Simulation summary

* monoclinic zirconium oxide (space group P2_1/c), vacant oxygen site adjacent to a magnesium-for-zirconium substitution, charge +1, spin 1/2, on the O site with 3 Zr at a mean 2.09 Å, about C1 symmetry, nucleus: Zr with 7 O at 2.05 to 2.31 Å, 2.31 Å from the atom with the most spin: HSE06 (remark: this charge is never the stable one; the isotropic part lacks core polarization) axial ⁹¹Zr hyperfine coupling b (A∥ = a + 2b) -0.30 MHz
* hexagonal La2O3 (space group P-3m1), Zr on La's site, charge 0, spin 1/2, about Cs symmetry, nucleus: Zr with 5 O at 2.06 to 2.17 Å, part of the defect and with the most spin: HSE06 (remark: hardly checked against measurements for such a metal; this charge is never the stable one; the orbital term is left out, and may be large; the isotropic part lacks core polarization) axial ⁹¹Zr hyperfine coupling b (A∥ = a + 2b) -6.95 MHz